First-principles data

Formula; Space group; System; Theory; Remark; a_iso(²⁷Al) [MHz]; ²⁷Al dipolar hyperfine coupling b (A_∥ = a_iso + 2b) [MHz]
AlN; -; Zr_Al-Ti_Al complex, charge -1, spin 1/2, about Cs symmetry, nucleus: Al with 4 N at 1.87 to 1.88 Å, 2.83 Å from the atom with the most spin, mean of 2 alike; HSE06; "the ground state is unsure; the isotropic part lacks core polarization"; 9.11; 1.31
α-Al2O3; R-3c; La on Al's site next to interstitial H, charge 0, spin 1/2, about C1 symmetry, nucleus: Al with 6 O at 1.86 to 1.98 Å and 1 H at 1.90 Å, 1.9 Å from the atom with the most spin; PBEsol on HSE06 geometries; "this charge is never the stable one; the isotropic part lacks core polarization"; -16.9; 3.51